Simulation summary

Rb2AcReN4 (Pmn21, No. 31)
functional: r2SCAN
electron effective mass along a: 0.93 m_e
effective mass of electrons along the crystallographic c axis: 0.97 m_e
electron effective mass along the b axis: 4.9 m_e

ZnRhF6 (P-31c, No. 163)
functional: r2SCAN
hole effective mass in the ab plane: 15 m_e

CsIn(CO3)2 (R-3, No. 148)
functional: r2SCAN
C 2p orbital occupancy per atom: 1.4
VBM-referenced center of mass of the occupied C 2p partial DOS: -5.91 eV
O 2p orbital occupancy per atom: 4.8
VBM-referenced center of mass of the occupied O 2p partial DOS: -3.05 eV

Y3Ir2Zn9 (Immm, No. 71)
functional: r2SCAN
lightness (L*): 81
a* value: 3
colour coordinate b*: 8
C* value in CIELAB color space: 9

V2CAs MAX phase
functional: r2SCAN
elastic constant C11: 353 GPa
elastic constant C12: 125 GPa
elastic constant C13: 157 GPa
elastic constant C33: 359 GPa
elastic constant C44: 173 GPa

La2NiPt4Sn3 (P-4m2, No. 115)
functional: r2SCAN
incompressibility K: 115 GPa

CrPd12Sn3 (P4/mmm)
functional: r2SCAN
nearest-neighbour Cr–Pd distance: 2.75 Å
shortest Pd–Pd bond length: 2.75 Å
nearest-neighbour Pd–Sn distance: 2.82 Å

Ca2AgSbS4 (Fmm2, No. 42)
functional: r2SCAN
electron DOS effective mass: 0.91 m_e
effective density of states for electrons at T = 300 K: 2.2e+19 cm⁻³
energy separation between the two lowest conduction bands: 0.05 eV
mh*: 0.24 m_e
hole DOS effective mass: 0.25 m_e
NV (300 K): 3.1e+18 cm⁻³

Sr2PtSb2 (C2/m, No. 12)
functional: r²SCAN+rVV10
bandgap calculated with spin–orbit coupling (SOC): 0.00 eV

SrAuIn (P-62m)
functional: r2SCAN
optical dielectric constant (real part, 633 nm): -9.9
ε2 at 633 nm: 15

Sc4Ga2S (C2/m)
functional: r2SCAN
reflectance at a wavelength of 450 nm: 40 %
reflectance at a wavelength of 550 nm: 49 %
reflectance at a wavelength of 633 nm: 48 %
reflectance at a wavelength of 650 nm: 47 %

SrPd2SnSb (P4/nmm, No. 129)
functional: r2SCAN
formation enthalpy: -0.81 eV per atom

CdIn2NpCl8 (P2/m)
functional: r²SCAN+rVV10
electron effective mass: 40.00 m_e

Cd4Be3Si3O12S (P-43n, No. 218)
functional: r2SCAN
calculated bandgap energy: 3.57 eV

YRuAsO (P4/nmm, No. 129)
functional: r2SCAN
Im ε_inter at ħω = 0.5 eV: 3.6
Im ε_inter at ħω = 0.75 eV: 4.9
Im ε_inter at ħω = 1 eV: 4.8
Im ε_inter at ħω = 1.25 eV: 4.9
Im ε_inter at ħω = 1.5 eV: 4.2
Im ε_inter at ħω = 2 eV: 14

Pb2O3 (lead sesquioxide) (Pmn21, No. 31)
functional: r2SCAN
mean Bader charge on lead atoms: 1.72 e
mean Bader charge on oxygen atoms: -1.14 e

Rb2HPO3 (Pnma, No. 62)
functional: HSE06
calculated minimum vertical gap between the valence and conduction bands: 6.73 eV
bandgap calculated with spin–orbit coupling (SOC): 6.73 eV

ZrRuRhAl (F-43m, No. 216)
functional: r2SCAN
formation enthalpy: -0.96 eV per atom

BiTaO4 (Cm)
functional: r²SCAN shifted to the HSE06 gap + SOC
long-wavelength index of refraction: 2.16
optical permittivity ε_opt: 4.68
RI at 589 nm: 2.23
birefringence Δn at long wavelengths: 0.056
birefringence Δn at 589 nm: 0.065
Abbe number (νd): 23

Zr3FeIr2Ga2Al (Cm)
functional: r2SCAN
Ga 4s orbital occupancy per atom: 1.2
centroid of the occupied Ga 4s PDOS (EF = 0): -6.92 eV
Ga 4p orbital occupancy per atom: 2.4
centroid of the occupied Ga 4p PDOS (EF = 0): -2.98 eV
Al 3p orbital occupancy per atom: 2.3
centroid of the occupied Al 3p PDOS (EF = 0): -3.00 eV

AgMoTeO6 (P-31c, No. 163)
functional: r²SCAN shifted to the HSE06 gap
long-wavelength index of refraction: 2.52
optical permittivity ε_opt: 6.34
RI at 589 nm: 3.03
birefringence Δn at long wavelengths: 0.534
birefringence Δn at 589 nm: 1.492
lowest photon energy with direct absorption coefficient α_dir ≥ 1 μm⁻¹: 1.71 eV

A15 Mo3Si (Pm-3n)
functional: r2SCAN
average Bader volume of Mo: 14.6 Å3
average Bader volume of Si: 14.6 Å3

CsV3O8 (cesium trivanadate) (P21/m, No. 11)
functional: r2SCAN
electron effective mass: 3.10 m_e

MgAgSb (magnesium silver antimonide) (F-43m, No. 216)
functional: r2SCAN
bulk elastic modulus: 54 GPa

Fe2Ni (Cmcm, No. 63)
functional: r2SCAN
Fe 3d partial density of states at the Fermi level per eV per Fe atom: 0.35
Ni 3d partial density of states at the Fermi level per eV per Ni atom: 0.23

ZrMoAl6 (P4/mmm, No. 123)
functional: r2SCAN
Im ε_inter at ħω = 3 eV: 26
Im ε_inter at ħω = 5 eV: 15

Dy3CuSnSe7 (P63, No. 173)
functional: HSE06
remark: 4f levels left out
calculated bandgap energy: 1.91 eV

RbTa3O6(SeO3)2 (P-3m1)
functional: r²SCAN + SOC
spin-orbit-induced spin splitting in the valence band: 0.00 meV
valence-band spin-splitting strength αv: 0.00 eV Å
split-off gap in the conduction band: 0.42 eV
magnitude of the conduction-band spin splitting: 0.00 meV
spin-splitting parameter α of the conduction band: 0.00 eV Å

BaCuScTe2S (Cmcm)
functional: r²SCAN+rVV10
electron effective mass along a: 0.27 m_e
electron effective mass along the b axis: 0.70 m_e
effective mass of electrons along the crystallographic c axis: 0.86 m_e

Sc5Co4Ru (P4/mmm, No. 123)
functional: r2SCAN
unscreened free-carrier plasma energy ħω_p: 2.92 eV
minimum unscreened plasma energy over polarizations: 2.21 eV
energy of the lowest plasmon mode: 13.13 eV
solar absorptance at zero transmittance: 47 %
visible transmittance T_vis at a film thickness of 10 nm: 24 %
width of the energy range where the principal components of Re ε differ in sign: 0.00 eV

PtTlH4 (C2/c)
functional: r2SCAN
H 1s orbital occupancy per atom: 1.1
centroid of the occupied H 1s PDOS (EF = 0): -5.55 eV

Mg2Rh2In (Immm, No. 71)
functional: r2SCAN
lightness (L*): 79
a* value: -1
colour coordinate b*: 6
C* value in CIELAB color space: 6